Calculations on the elementary step CH₃CH₂C* → CH₃CHC* + H* at the Al/Sc-terminated (111) surface of Al₃Sc with RPBE//rev-vdW-DF2 (remark: not checked against measurements) yield a ΔE of reaction with adsorbates at infinite separation of -0.29 eV.
With r2SCAN+rVV10//rev-vdW-DF2, we obtain for Pt/PtSi(011), Si-terminated, axes b < a < c (1.58 nm² of surface per periodic cell) (remark: not checked against measurements; the surface itself rearranges; at best metastable in rev-vdW-DF2; lies above a mixture of thinner and denser layers in rev-vdW-DF2; may be far too high, as forms that rebuild the surface were set aside) an average formation energy per adsorbate at a coverage of 13.3 nm⁻², relative to bulk Pt of 0.05 eV, an average formation energy per adsorbate at a coverage of 15.2 nm⁻², relative to bulk Pt of 0.04 eV and an average formation energy per adsorbate at a coverage of 15.8 nm⁻², relative to bulk Pt of 0.05 eV.
Calculations on a N-on-O substitution in rutile tin dioxide (charge state q = 0, spin S = 1/2) with PBEsol yield an on-site force constant of N along the softest direction of 4.6 eV/Å², an on-site IFC of N (intermediate axis) of 15.3 eV/Å² and an on-site force constant of N along the stiffest direction of 24.4 eV/Å².
With LDA, we obtain for antipolar orthorhombic (Pbca) ZrO₂ co-doped with 3.12 cat.% Al and 3.12 cat.% Ta (fully relaxed Zr₃₀AlTaO₆₄ supercell, one special quasi-random structure) (remark: not checked against measurements) a min(a_pc, b_pc, c_pc) of 4.973 Å, an intermediate pseudocubic lattice parameter of 5.017 Å and a largest pseudocubic lattice parameter of 5.191 Å.
With optB88-vdW//rev-vdW-DF2, we obtain for adsorbed SiH₃CH₃ on Cu(111) (remark: the same calculation in rev-vdW-DF2 missed its lab check on binding energies) a G_ads (harmonic), 10 Pa, 200 °C of 0.81 eV, a G_ads (harmonic), 10 Pa, 300 °C of 1.04 eV and a G_ads (harmonic), 10 Pa, 400 °C of 1.27 eV.
Calculations on Tl substituting for Au at the Σ7 (321)[-111] symmetric tilt grain boundary in fcc Au (Tl boundary coverage Γ = 1/(0.32 nm²), extension normal to the boundary at 0 K with the in-plane lattice clamped, bicrystal with 44 sites, least width 5.1 Å and 12 Å between adjacent boundaries) with RPBE (remark: not checked against measurements; the boundary with Tl gave way in part first, so it may depend much on the loading steps) yield a relative change in ideal tensile strength σ_max from the clean-boundary value of -42.7 %.
With transition-state theory on r2SCAN+rVV10, we obtain for tetrakis(ethylmethylamido)hafnium adsorbed on a full inhibitor layer of acetic acid (bound by AcOH + OH* → C2H3O2* + H2O; 6.7 per nm²), less one molecule per cell, on amorphous HfO2 with 6.7 OH per nm² (1.19 nm² cell, gas at 10 Pa) (remark: not checked against measurements; crowded by its periodic images; one patch of a glass that a learned potential made; with estimated vibrations) a lg θ_eq for molecular adsorption at 250 °C, with no reactions considered of -11.4.
With B2GP-PLYP-D3(BJ)//ωB97X-D3(BJ), we obtain for the electron-induced dipolar dissociation of gaseous AlHF₂ into F⁻ and AlHF⁺ (remark: not checked against measurements) a minimum energy thermochemically required for the reaction at 0 K of 11.10 eV.
Calculations on gaseous MoBr2(CO)4 (name: dibromotetracarbonylmolybdenum) with r2SCAN-D4//ωB97X-D3(BJ) (remark: not checked against measurements) yield a VIE of 8.09 eV, an IE_ad of 8.07 eV, an E(neutral) − E(anion) with both at the neutral equilibrium geometry of 2.50 eV, an AEA of 3.38 eV and an anion vertical detachment energy of 3.82 eV.
Calculations on a Cl interstitial in orthorhombic TiSi₂ (titanium disilicide) (Fddd, orthorhombic) (lowest-energy site, Cl kicks out Si and occupies its site, Cl coordinated by 5 Ti and 10 Si, host Si displaced off-lattice, Cl referenced to HCl with H₂ as by-product) with RPBE on rescaled r2SCAN geometries (remark: not checked against measurements) yield an E_sol (no ZPE) of 4.75 eV and a zero-point-corrected dissolution energy (zero-point term from r²SCAN) of 4.75 eV.
Calculations on pentakis(dimethylamido)tantalum adsorbed on bare W(110) (1.13 nm² cell) with r2SCAN+rVV10 (remark: the adsorbed molecule has a nearly broken bond) yield a Δμ per cell on adsorption (positive for positive end outward) of 1.18 e Å, a Φ(with adsorbate) − Φ(without adsorbate) of -1.89 eV, a ZPE correction to the adsorption energy of -0.04 eV and a harmonic-limit adsorption entropy at 250 °C, 1 bar of -279 J/(mol K).
With PBEsol, we obtain for wurtzite GaN co-doped with Zn (16.7% of cation sites) and Nb (8.33% of cation sites) (fully relaxed Ga₃₆Zn₈Nb₄N₄₈ supercell, one special quasi-random structure) (remark: the same calculation in r2SCAN+rVV10 missed its lab check) an ion-clamped dielectric constant perpendicular to c of 6.54 and a high-frequency dielectric constant parallel to the c axis of 6.80.
With ωB97X-D3(BJ), we obtain for gaseous Y(NH2)2⁻ (singlet, anion of: diamidoyttrium) a Hirshfeld partial charge on yttrium of -0.24 e and a Hirshfeld charge per amido ligand of -0.38 e.
With HSE06, we obtain for a Si DB with three O nearest neighbours near the Si(001)/SiO₂ interface (model #2) (2.6 Å into the amorphous SiO2 from interface 1, total charge 0, reaction: Si• + H2 → Si-H + H) (remark: one path at one site in one model; the products have a lower arrangement; this method missed its lab check) an energy of the transition state relative to the final state of 0.26 eV.
With rev-vdW-DF2, we obtain for Mo(N(CH3)2)3 adsorbed on Si-terminated tetragonal MoSi2(112) precovered with 14.5 Si per nm² (1.65 nm² of surface per periodic cell) (remark: the surface itself rearranges; an adsorbed state may be short-lived; the search may have missed a lower arrangement of the layer) an adsorbate net charge from Bader charge analysis of -0.76 e, a ΔΦ_ads of -1.18 eV and a maximum harmonic vibrational wavenumber of the adsorbate of 3092 cm⁻¹.
Calculations on the gas-phase addition reaction of WOF₄ with SiH₂Cl₂ giving W(SiH₂ClO)ClF₄ with ωB97X-D3(BJ) yield an interatomic distance of the former Si–Cl bond in the product of 3.56 Å, a Si–Cl Mayer bond order in the product (broken bond) of 0.00, a d(W–Cl) of the new bond in the product of 2.29 Å, a W-Cl Mayer BO (bond formed, product) of 1.13, a d(Si–O) of the new bond in the product of 1.66 Å and a Si-O Mayer BO (bond formed, product) of 0.97.
With LAK on r2SCAN geometries, we obtain for an In atom (bonded to 5 O and 1 H; to 6 O without the defect; 2.29 Å from the defect) at an O vacancy holding one H (charge +1; as H on metal; the missing O was bonded to 3 In and 1 Ga; nearest metals Ga at 2.0 Å, In at 2.3 Å, In at 2.4 Å, In at 2.5 Å and In at 2.9 Å) in amorphous multicomponent oxide with In, Ga and Zn cations in a mole ratio of 3:1:1 (remark: such values missed their lab check, which had only other elements; a learned potential made the glass) a nuclear quadrupole interaction constant C_Q(¹¹⁵In) of -234 MHz.
With r2SCAN+rVV10, we obtain for vacancy-compensated Sc-doped Pca2₁ Hf₀.₅Zr₀.₅O₂, Sc on 6.25% of cation sites and vacancies on 1.56% of O sites ((001) film, +2% epitaxial strain, one Hf₁₅Zr₁₅Sc₂O₆₃ SQS supercell) a mean Born dynamical charge of Sc of 3.92 e, a mean Born dynamical charge of Hf of 5.21 e, a mean Born dynamical charge of Zr of 5.29 e and a mean Born dynamical charge of O of -2.62 e.
With r2SCAN, we obtain for the 11 non-hydroxyl O atoms (those within 4 Å of the defect) at interstitial H (charge -1; as a hydroxyl; nearest metals Ga at 2.5 Å, In at 2.6 Å, In at 2.7 Å, Ga at 2.8 Å and In at 3.1 Å) in amorphous multicomponent oxide with In, Ga and Zn cations in a mole ratio of 4:1:1 (remark: not checked against measurements; a learned potential made the glass; metals trap two of the electrons, and in HSE06 such forms are almost never as stable as charge +1; includes a lasting rearrangement of the glass; without the cell's charged background, about 0.2 eV higher per unit of positive charge) a mean initial-state chemical shift in O 1s binding energy with respect to the same sites in the defect-free host of -0.03 eV.
Calculations on a Cl atom (bonded to Al of the surface) of the adsorbed product of the step MoOCl4 → MoOCl3* + Cl* on Al(111) (clean surface) (adsorbed at an areal density of 0.91/nm²) with r2SCAN+rVV10 (remark: the product may have lower forms) yield an adsorbate–surface Cl–Al bond length of 2.19 Å and a height z (z = 0 at the top heavy atom of the adsorbate-free surface) of 2.4 Å.
Calculations on a Fe interstitial in alpha-alumina (R3̄c, rhombohedral) (charge state +2) with r2SCAN yield a distance between Fe and its 6 nearest O neighbours of 1.95 Å, a stretching force constant between iron and each of its 6 nearest oxygen atoms of 11.1 eV/Å², a distance between Fe and its 2 nearest Al neighbours of 2.22 Å and a stretching force constant between iron and each of its 2 nearest aluminum atoms of 10.0 eV/Å².
With r2SCAN+rVV10, we obtain for La-substituted wurtzite Al₀.₆₇Sc₀.₃₃N (16.7% cation-site substitution) ((0001) film, +3% epitaxial strain, one Al₂₄Sc₁₆La₈N₄₈ SQS supercell) (remark: not checked against measurements) a v_L along c at constant D of 7.18 km s⁻¹.
With LAK on r2SCAN geometries, we obtain for an O atom (bonded to 3 In at 2.07 to 2.13 Å) in amorphous In-Ga oxide (In:Ga = 3:1) (defect-free, quenched sample 4) (remark: such values missed their lab check; a learned potential made the glass) a ¹⁷O C_Q of 5.38 MHz.
With HSE06 (partly with r2SCAN force constants) + T-matrix and Boltzmann transport, we obtain for a Te-on-C substitution in 4H-silicon carbide (polytype 4H, C_k site, neutral charge state, directional average) (remark: the same calculation in r2SCAN missed its lab check; from a small supercell, whose images affect the defect strongly) a phononic thermal conductivity at 300 K with 1 × 10¹⁷ defects per cubic centimeter of 463 W m-1 K-1, a phononic thermal conductivity at 300 K with 1 × 10¹⁸ defects per cubic centimeter of 421 W m-1 K-1, a phonon contribution to the thermal conductivity at 300 K with 1 × 10¹⁹ defects per cm³ of 309 W m-1 K-1 and a lattice heat conductivity for 1 × 10²⁰ defects per cubic centimetre at 300 K of 140 W m-1 K-1.